First-principles data

r2SCAN+U predicts that MnO$_{6}$SrTe (space group P312) has a nearest-neighbour bond length d(Mn–O) of 1.91 Å, a nearest-neighbour bond length d(Te–O) of 1.93 Å and a nearest-neighbour bond length d(Sr–O) of 2.53 Å. r2SCAN+rVV10 gives Al$_{2}$BiSe$_{4}$ (space group P4/nnc) a nearest-neighbour bond length d(Al–Se) of 2.40 Å and a nearest-neighbour bond length d(Bi–Se) of 2.96 Å. r2SCAN predicts that Ba$_{3}$In$_{2}$O$_{6}$ (space group I4/mmm) has a nearest-neighbour bond length d(In–O) of 2.08 Å and a nearest-neighbour bond length d(Ba–O) of 2.57 Å. r2SCAN predicts that Ag$_{3}$F$_{12}$Sb (space group P-1) has a nearest-neighbour bond length d(Sb–F) of 1.88 Å and a nearest-neighbour bond length d(Ag–F) of 1.93 Å. r2SCAN gives CaAgAs (space group P-62m) a nearest-neighbour bond length d(Ag–As) of 2.75 Å and a nearest-neighbour bond length d(Ca–As) of 2.98 Å. r2SCAN gives cubic perovskite NbO$_{3}$Sr (space group Pm-3m) a nearest-neighbour bond length d(Nb–O) of 2.02 Å and a nearest-neighbour bond length d(Sr–O) of 2.86 Å. r2SCAN gives F$_{3}$PdRb (space group Pm-3m) a nearest-neighbour bond length d(Pd–F) of 2.15 Å and a nearest-neighbour bond length d(Rb–F) of 3.04 Å. r2SCAN gives AlF$_{4}$Rb (space group P4/mmm) a nearest-neighbour bond length d(Al–F) of 1.76 Å and a nearest-neighbour bond length d(Rb–F) of 2.93 Å. r2SCAN predicts that MgSnN2 (space group I-42d) has a nearest-neighbour bond length d(Sn–N) of 2.07 Å and a nearest-neighbour bond length d(Mg–N) of 2.10 Å. r2SCAN predicts that ordered Ga$_{0.75}$Al$_{0.25}$N (space group P-43m) has a nearest-neighbour bond length d(Al–N) of 1.89 Å and a nearest-neighbour bond length d(Ga–N) of 1.95 Å. r2SCAN+U predicts that FeLa$_{3}$O$_{7}$ (space group Cmcm) has a nearest-neighbour bond length d(Fe–O) of 1.88 Å and a nearest-neighbour bond length d(La–O) of 2.30 Å. r2SCAN gives CaGeLi$_{2}$O$_{4}$ (space group I-42m) a nearest-neighbour bond length d(Ge–O) of 1.76 Å, a nearest-neighbour bond length d(Li–O) of 1.96 Å and a nearest-neighbour bond length d(Ca–O) of 2.37 Å.